At the r²SCAN with spin–orbit coupling level, electrons in defect chalcopyrite CdAl2Se4 (I-4) shows a Seebeck coefficient at 900 K and a carrier concentration of 1e+18 cm⁻³ of -450 μV K⁻¹, a Seebeck coefficient at 900 K and a carrier concentration of 1e+19 cm⁻³ of -257 μV K⁻¹ and a Seebeck coefficient at 900 K and a carrier concentration of 1e+20 cm⁻³ of -102 μV K⁻¹.

At the r²SCAN with spin–orbit coupling level, n-type conduction in monoclinic As2Te3 (remark: The undoped crystal's own electrons and holes change the coefficient by 10 μV/K or more up to 10¹⁸ per cm³ at 600 K and up to 10¹⁹ at 900 K, and the second set's often at heavier doping and lower temperature too. Those values hang on the gap, and on giving electrons and holes the same relaxation time. r2SCAN usually makes a gap too narrow. HSE06 gives these bands a gap of 0.58 eV) shows a Seebeck coefficient at 900 K and a carrier concentration of 1e+18 cm⁻³ of -142 μV K⁻¹, a Seebeck coefficient at 900 K and a carrier concentration of 1e+19 cm⁻³ of -242 μV K⁻¹, a Seebeck coefficient at 900 K and a carrier concentration of 1e+20 cm⁻³ of -232 μV K⁻¹ and a Seebeck coefficient at 900 K and a carrier concentration of 1e+21 cm⁻³ of -102 μV K⁻¹.